Simulation summary

Ag7Cu [I4/mmm], neutral O interstitial, 32-atom cell, Ag-rich | BEEF-vdW (remark: doubtful: it includes the strain energy of another functional's geometry) | defect formation energy 0.50 eV